{"compound": "TaMo4S10", "space_group": "P1", "system": "(010) surface, ending in 5 S over TaMo4", "method": "r2SCAN+rVV10", "mean surface energy [J/m²]": 0.22, "cleavage energy [meV/Å²]": 27.3, "mean tensile surface stress averaged over directions [N/m]": 0.1}
{"compound": "(100)-oriented Ca4BiPO surface", "space_group": "I4mm, #107", "system": "top layer Ca4BiPO, then Ca4BiPO", "method": "r2SCAN", "work function [eV]": 2.9}
{"compound": "skutterudite Rh2Ge3Se3", "system": "substitutional P impurity at the Se site (P_Se), site 18f at 0.02 0.19 0.33, in the growth that favours it most", "method": "r2SCAN with HSE06 band edges", "formation energy with Fermi level at valence band top (charge 0) [eV]": 0.40, "formation energy with Fermi level at valence band top (charge -1) [eV]": 0.40}
{"compound": "(110)-oriented Ca11Al14O32 surface", "space_group": "C2, #5", "system": "top layer CaAlO2, then 2 O and, on the other side, top layer O, then O and Ca2Al", "method": "r2SCAN", "mean surface energy [J/m²]": 1.33, "mean tensile surface stress averaged over directions [N/m]": 0.1}